Simulation summary

At the hybrid DFT (HSE06) level, a chalcopyrite ZnSnAs$_{2}$(110) slab (t$_{film}$ = 4.1 Å) shows an electron affinity (EA) of 3.97 eV.

According to hybrid DFT (HSE06), neutral S on the Mo site in a sheet of MoS$_{2}$ (36-atom host supercell) has an electron affinity (EA) of 4.95 eV.

According to DFT-PBE, a KNa$_{2}$SbS$_{4}$(001) slab (I$\bar{4}$2m) (t$_{film}$ = 11.7 Å) has an electron affinity (EA) of 3.99 eV.

At the HSE03 level, a rutile GeO$_{2}$(100) slab (t$_{film}$ = 6.6 Å) shows an electron affinity (EA) of 5.76 eV.

According to AM05, the (010) surface of MgSnO2 (P21/m) (7.0 Å film) has an electron affinity (EA) of 2.63 eV.

At the DFT-PBE level, a matlockite-type BaFCl(100) slab (t$_{film}$ = 4.4 Å) shows an electron affinity (EA) of 1.79 eV.

At the DFT-PBE level, the (10-10) surface of K2Pb2Si2O7 (P-3) (5.0 Å film) shows an electron affinity (EA) of 1.53 eV.

At the DFT-PBE level, a Ga$_{2}$PAs(11$\bar{2}$0) slab (R3m) (t$_{film}$ = 7.8 Å) shows an electron affinity (EA) of 3.92 eV.

According to HSE06@PBE, a hexagonal Na$_{3}$Sb(0001) slab (t$_{film}$ = 9.5 Å) has an electron affinity (EA) of 2.04 eV. Experiment gives Na3Sb (hexagonal, P63/mmc) an electron affinity of 2.5 eV (n-type).

At the HSE06@PBE level, a freestanding sheet of 1T-HfS$_{2}$ (P$\bar{3}$m1) (3 layers thick) shows an electron affinity (EA) of 4.84 eV.

According to AM05, a freestanding sheet of Bi$_{2}$Sb$_{4}$Se$_{3}$Te$_{6}$ has an electron affinity (EA) of 4.35 eV.

At the HSEsol level, a HgZnSSe(11$\bar{2}$0) slab (P3m1) (t$_{film}$ = 6.0 Å) shows an electron affinity (EA) of 3.92 eV.

According to DFT-PBEsol, a matlockite-type SrFBr(100) slab (t$_{film}$ = 8.3 Å) has an electron affinity (EA) of 1.63 eV.

At the HSE06@PBE level, an InGaP$_{2}$(11$\bar{2}$0) slab (P3m1) (t$_{film}$ = 6.0 Å) shows an electron affinity (EA) of 4.22 eV.

At the DFT-PBEsol level, a θ-Al$_{2}$O$_{3}$(100) slab (C2/m) (t$_{film}$ = 11.5 Å) shows an electron affinity (EA) of 2.58 eV. When Al2O3 (phase not stated) is measured, the electron affinity is 1.92 eV.

According to PBE+D3, a GaAl$_{4}$P$_{2}$Sb$_{3}$(11$\bar{2}$0) slab (R3m) (t$_{film}$ = 4.2 Å) has an electron affinity (EA) of 3.54 eV.

According to PBE+D3(BJ), a freestanding sheet of MoSeTe (R3m) (1 layer thick) (remark: doubtful) has an electron affinity (EA) of 4.10 eV.

According to DFT-PBE, the (11-20) surface of wurtzite InSb (P63mc) (7.0 Å film) has an electron affinity (EA) of 4.15 eV. In the lab, InSb (F-43m) shows an electron affinity of 4.59 eV (300 K).

At the WC level, a HfReS$_{2}$Te$_{2}$(110) slab (Imm2) (t$_{film}$ = 10.5 Å) shows an electron affinity (EA) of 4.38 eV.

According to DFT-PBEsol, the (11-20) surface of Al2PSb (R3m) (8.2 Å film) has an electron affinity (EA) of 4.33 eV.

At the DFT-PBE level, a thortveitite-type In$_{2}$Ge$_{2}$O$_{7}$(110) slab (t$_{film}$ = 10.6 Å) shows an electron affinity (EA) of 5.88 eV.

At the DFT-PBEsol level, a Sr$_{2}$ZrTiO$_{6}$(100) slab (I4/m) (t$_{film}$ = 5.6 Å) shows an electron affinity (EA) of 1.81 eV.

According to DFT-PBE, an orthorhombic Sr$_{2}$Si(010) slab (t$_{film}$ = 10.3 Å) has an electron affinity (EA) of 2.47 eV.

According to r²SCAN+D4, a freestanding sheet of Sb$_{2}$Te$_{3}$ (Pnma) (1 layer thick) has an electron affinity (EA) of 3.98 eV.

At the HSE06@PBE level, a SnGeSTe(11$\bar{2}$0) slab (R3m) (t$_{film}$ = 6.2 Å) shows an electron affinity (EA) of 3.94 eV.

According to rev-vdW-DF2, a freestanding sheet of GeSb$_{2}$Te$_{4}$ (R3m) (1 layer thick) (remark: doubtful) has an electron affinity (EA) of 4.85 eV.

According to LAK, a freestanding sheet of AgBiPCl (with +1% equibiaxial strain applied in the sheet plane) (remark: doubtful) has an electron affinity (EA) of 3.53 eV.

At the PBE+D3(BJ) level, a sheet of MgCdCl2Br2 (Cm) (3 layers) (remark: doubtful) shows an electron affinity (EA) of 3.76 eV.

According to DFT (LDA), an orthorhombic ZnSiN$_{2}$(100) slab (t$_{film}$ = 7.9 Å) has an electron affinity (EA) of 3.49 eV.

According to HSE06@PBE, a Ge$_{7}$Si(110) slab (C2/m) (H-terminated 13.0 Å slab) has an electron affinity (EA) of 3.59 eV.

At the HSE06@PBE level, a GaAlP$_{2}$(11$\bar{2}$0) slab (R3m) (t$_{film}$ = 11.7 Å) shows an electron affinity (EA) of 4.06 eV.

At the PBE0@PBE level, a SiO$_{2}$(010) slab (Cc) (t$_{film}$ = 8.8 Å) shows an electron affinity (EA) of 4.02 eV. In experiments on SiO2 (phase not stated), the electron affinity is 0.9 eV.